| compound | case | method | remark | result |
|---|---|---|---|---|
| near-interfacial V_O defect with one N atom added, a-SiO2 on a-InGaZnO4, model #2 | 0.5 Å into the amorphous SiO2 from interface 2 | HISS | one site in one model; includes a wider rearrangement of the stack; the same calculation in HSE06 missed its lab check | thermodynamic transition level ε(+3/+2) relative to the valence band maximum of amorphous InGaZnO4 1.64 eV |
| substitutional Al on an Ga site near the amorphous Al2O3/amorphous InGaZnO4 interface | 1.1 Å into the amorphous InGaZnO4 from interface 1, at a site bonded to 4 O | HISS | one site in one model; the same calculation in HSE06 missed its lab check | thermodynamic transition level ε(+1/0) relative to the valence band maximum of amorphous InGaZnO4 1.55 eV |
| C substituting for O, with H added, near the a-HfO2/a-InGaZnO4 interface | 1.0 Å into the amorphous InGaZnO4 from interface 2 | TASK | one site in one model; one charge is only metastable; the passivant doesn't stay bonded at the defect; includes a wider rearrangement of the stack; an unsure charge correction; the same calculation in HSE06 missed its lab check | thermodynamic transition level ε(+5/+4) relative to the valence band maximum of amorphous InGaZnO4 3.58 eV |